First-principles data

Sc2TaNbO8 [P1] was studied in revPBE (remark: doubtful: it includes the strain energy of another functional's geometry), where its E_mix (ref. ScTaO4 and ScNbO4, both Pc) equals 1.128 meV per atom.